Simulation summary

DFT (PBEsol) gives a (110)-oriented Heusler TaCo2Ga surface (6.2 Å film) a net magnetic moment of 0.0 μB/atom.

hybrid DFT (HSE06) predicts that Hf5Cr3Zn4N4 (Cm) has a net magnetic moment of 0.5 μB/atom.

rev-vdW-DF2 predicts that nickel(II) oxide (I4/mmm) has a net magnetic moment of 0.7 μB/atom.

DFT (r2SCAN) predicts that the (110) surface of Co8Si (I4/mmm) (5.2 Å film) has a net magnetic moment of 1.6 μB/atom.

DFT-LDA predicts that a (100)-oriented Fe4Co3 surface (I4/mmm) (7.0 Å film) has a net magnetic moment of 2.3 μB/atom.

mBEEF gives ScMnSi (P4/nmm) a net magnetic moment of 0.8 μB/atom.

hybrid DFT (HSE06) gives a (11-20)-oriented Fe5Co surface (P-3m1) (5.9 Å film) a net magnetic moment of 2.7 μB/atom.

DFT (PBEsol) gives a (11-20)-oriented Mn2Co2SiGe surface (P-6m2) (7.9 Å film) a net magnetic moment of 1.0 μB/atom.

optB86b-vdW predicts that RuCoNi2 (R-3m) has a net magnetic moment of 0.6 μB/atom.

DFT (PBEsol) gives a (11-20)-oriented CePdP surface (P6_3/mmc) (8.3 Å film) a net magnetic moment of 0.3 μB/atom.

DFT (PBEsol) predicts that a (11-20)-oriented PtFeO2 surface (R-3m) (5.6 Å film) has a net magnetic moment of 0.6 μB/atom.

DFT (r2SCAN) gives a (001) slab of Pt3AgCu8 (about 13 Å thick ({111} on the underlying cubic axes), with Co for the outermost Cu) a net magnetic moment of 0.4 μB/atom.

DFT (r2SCAN) predicts that a (001) slab of Ni4ZnO5 (about 7 Å thick ({110} on the underlying cubic axes)) (remark: not the ground state) has a net magnetic moment of 0.7 μB/atom.

DFT (r2SCAN) gives CeRh2Ge2 (I4/mmm) (remark: doubtful) a net magnetic moment of 0.1 μB/atom.

DFT-LDA gives Y3MnAl3Ge2 (P-62m) a net magnetic moment of 0.2 μB/atom.

DFT (r2SCAN) predicts that VSnPtSe6 (Cm) has a net magnetic moment of 0.2 μB/atom.

DFT (PBEsol) gives Ru2Ir2Co3 (Cm) a net magnetic moment of 0.7 μB/atom.

hybrid DFT (HSE06) predicts that a (100)-oriented Mn2Zr2CGe2 surface (I4/mmm) (7.6 Å film) has a net magnetic moment of 1.1 μB/atom.

hybrid DFT (HSE06) predicts that Nb2TiVS5O3 (Cm) has a net magnetic moment of 0.2 μB/atom.

WC gives a (010)-oriented FePt3Cu2 surface (Cmmm) (11.7 Å film) a net magnetic moment of 0.7 μB/atom.

DFT (PBEsol) predicts that a (010)-oriented Ni5Al surface (Pmmn) (11.1 Å film) has a net magnetic moment of 0.3 μB/atom.

DFT (PBEsol) gives a (101)-oriented ZrNb4Mn5 surface (P4/mmm) (9.0 Å film) a net magnetic moment of 0.5 μB/atom.

mBEEF predicts that a (11-20)-oriented PtNiF2 surface (R-3m) (8.4 Å film) (remark: doubtful: the run may have ended in a false, metastable or unconverged electronic or spin state) has a net magnetic moment of 0.4 μB/atom.

r²SCAN+rVV10 gives a (100)-oriented Mn2Hg5 surface (P4/mbm) (14.6 Å film) a net magnetic moment of 1.2 μB/atom.

r²SCAN+SOC predicts that NpCuPO (P4/nmm) has a net magnetic moment of 0.7 μB/atom.

hybrid DFT (HSE06) predicts that a (010)-oriented Li3OsO4 surface (C2/m) (5.8 Å film) (remark: not the ground state) has a net magnetic moment of 0.1 μB/atom.

DFT (r2SCAN) gives a (111) slab of CmPd3 (about 7 Å thick, with Pb for the outermost Cm) a net magnetic moment of 0.6 μB/atom.

hybrid DFT (HSE06) predicts that a (10-10)-oriented PdNi5 surface (P-62m) (3.8 Å film) has a net magnetic moment of 0.9 μB/atom.

DFT (r2SCAN) predicts that Mn3WFe2B4 (Amm2) has a net magnetic moment of 1.0 μB/atom.

HISS gives a (100)-oriented BaLaFeO4 surface (I4mm) (9.4 Å film) a net magnetic moment of 0.7 μB/atom.

DFT (PBEsol) gives a (110)-oriented Hf5Co4Zn surface (P4/mmm) (8.9 Å film) a net magnetic moment of 0.1 μB/atom.

hybrid DFT (HSE06) gives a (11-20)-oriented Ru2CoNi surface (R-3m) (3.9 Å film) a net magnetic moment of 1.6 μB/atom.